Crystal; Symmetry; measured; Method; Remark; net magnetic moment μ [Bohr magnetons per atom]
CsCrF₃; I4/mcm, #140; -; r2SCAN+rVV10; -; 0.00
Sm₃Tl₄; R3̄, #148; -; PBE; 4f moments left out; 0.00
tau-Co₂₀Al₃B₆; -; saturation moment per atom 0.462 μB (tau (Cr23C6 type), per Co atom, extrapolated to 0 K and infinite field); r2SCAN; the magnetic order is undecided; 0.80
SrPdF6; R-3m; -; r2SCAN+rVV10; -; 0.00
PaOs₂B₂; Fddd, #70; -; PBEsol; -; 0.00
Li2NbF6; P-31m; -; PBE; -; 0.00
TaCoRhAl; F4̄3m, #216; -; r2SCAN; -; 0.50
Rb2Pt3O8; R-3m; -; r2SCAN+rVV10; -; 0.00
KBa₂GdTe₄; I4̄m2, #119; -; r2SCAN+rVV10; -; 0.00
CoFe₃O₆; P1̄, #2; -; HSE06; -; 0.10
Ra4Cu3TeO12; C2/m; -; r2SCAN; -; 0.00
Cs₂SbF₅; Cm, #8; -; r2SCAN; -; 0.00
Zr₂MnIrSi₂; Pmn2₁, #31; -; r2SCAN; -; 0.00
AgCuF₅; P1̄, #2; -; HSE06; -; 0.00
BeTiF₄; I4₁/a, #88; -; r2SCAN+U; the magnetic order is undecided; 0.33
BaCdI₄; I4₁/a, #88; -; r2SCAN+rVV10; -; 0.00
K₂Na₂PdSe₃; Cmcm, #63; -; r2SCAN+rVV10; -; 0.00
Na₂MgMn₃Cl₁₁; Cm, #8; -; r2SCAN+U; the magnetic order is undecided; 0.82
LaAl2Ge2; P-3m1; -; r2SCAN+rVV10; -; 0.00
Cs₂MnTeO₆; Imm2, #44; -; r2SCAN+U; -; 0.00
Ir₂SiS₃; P2₁, #4; -; r2SCAN+rVV10; -; 0.00
KCr2F6; Fm-3m; -; r2SCAN; -; 0.78
TlAgAlF₅; Amm2, #38; -; r2SCAN; -; 0.00
BiSeI; Pnma, #62; -; r2SCAN+rVV10; -; 0.00
CdTiTeO₆; P6₃22, #182; -; r2SCAN; -; 0.00
Y₃Br₄; P2₁/m, #11; -; r2SCAN+rVV10; the magnetic order is undecided; 0.00
Ti₃Se₂S₂Br₄; P2/m, #10; -; r2SCAN; -; 0.00
BaAu7As; Pmmn; -; r2SCAN; -; 0.00
CsLuCdTe₃; Cmcm, #63; -; HSEsol; -; 0.00
LaPt₂Al₃; P6/mmm, #191; -; r2SCAN; -; 0.00
half-Heusler LiBeBi; -; -; r2SCAN; -; 0.00
Ni3In; P63/mmc; -; r2SCAN; -; 0.00